DFT results

When a short-circuited Ir(110)/Hf0.5Zr0.5O2(001)/Ir(110) capacitor with a polar Pca2_1 film (8 cation planes thick, ordered alloy, fcc Ir strained to fit the film, abrupt single-domain model, polarization counted from cubic fluorite, at the interface that the polarization points toward) is calculated with r2SCAN+rVV10 (remark: not checked against measurements), the areal density of Hf(film)–Ir(electrode) contacts is 11.4 per nm², the d_min(Hf_film–Ir_electrode) is 2.65 angstrom and the average length of interfacial contacts between Hf atoms of the film and Ir atoms of the electrode is 3.07 angstrom.